formula  symmetry  method  remark  mixing enthalpy with respect to C2/m Zr₆C₃O₂ and C2/m Hf₆C₃O₂ [meV per atom]
Zr₂Hf₄C₃O₂  C2, No. 5  DFT-LDA  doubtful: it includes the strain energy of another functional's geometry  -1.183